GGA-PBEsol predicts that CrRh (space group P4/mmm) has a bulk modulus of 292 GPa. RPA@r²SCAN gives Hf₂Mo₃Pt (space group R-3m) an energy of formation of -0.31 eV per atom. r²SCAN gives CoGa₂ (space group P4/mmm) (+2% isotropic strain within the (110) plane) an electron-phonon coupling constant λ of 0.372 and an electrons' mean free path at 300 K of 11.21 nm. MACE-MPA-0 (machine-learned potential) gives K2GeMoN4 (space group I-4) a lowest optical phonon at the zone centre (negative if imaginary) of 63.39 cm⁻¹.